Simulation summary

With DFT (PBE), we obtain for bismuth replacing hafnium (Bi_Hf) (site 2 of 2) in SnHf2SiO8 (Pmmm) (on 1 of 6 sublattice sites) a length of lattice vector a of 3.132 angstrom, a unit cell dimension b of 6.688 angstrom, a length of lattice vector c of 6.801 angstrom, an average bond length at the dopant site (6 nearest neighbors) of 2.249 angstrom and a ΔV_atom/V_atom of 2.150 %.
Calculations on Zn substituting for In in InGa2AlO6 (R3) (1 in 4) with DFT (PBE) yield a length of lattice vector a of 5.102 angstrom, a length of lattice vector c of 13.74 angstrom, an average bond length at the dopant site (6 nearest neighbors) of 2.159 angstrom and a ΔV_atom/V_atom of -1.031 %.